First-principles data

compound	space group	system	functional	remark	highest-frequency Γ mode without LO–TO splitting [cm-1]
Rb₃BAs₂	C2/c, #15	P = 1.5 GPa	PBEsol	without LO-TO splitting	997
Zn₄Sb₂IBr	I4̄, #82	lattice parameters set to Zn₄As₂IBr values	PBEsol	without LO-TO splitting	265
CaAgSeCl	R3̄m, #166	biaxially strained by +3% in the (0001) plane	HSE06+D3	without LO-TO splitting	244
LuGaNb₂O₈	Cm, #8	-	r2SCAN	without LO-TO splitting	899
Sc₂Si₄O₁₁	P1̄, #2	lattice parameters set to Al₂Si₄O₁₁ values	MACE-MPA-0+D3(BJ) (machine-learned potential)	without LO-TO splitting	1075
CdLa₂PbO₆	R3, #146	-	PBEsol	without LO-TO splitting	523
SnNb₂GaSb₂	P4̄m2, #115	-	r2SCAN	without LO-TO splitting	231
CaCo₂SiSb	I4mm, #107	biaxially strained by +1.2% in the (001) plane	MACE-MPA-0 (machine-learned potential)	without LO-TO splitting	324
LaZnSi₃	I4̄m2, #119	-	PBEsol	without LO-TO splitting	353
AgZnSO₄F	C2/c, #15	-	HSE06	without LO-TO splitting	1137
Ba₂LaFeO₆	Fm3̄m, #225	lattice parameters set to Ba₂ScFeO₆ values	r2SCAN	without LO-TO splitting	874
Sr2CaPd3Si6	C2/m	-	r2SCAN	without LO-TO splitting	329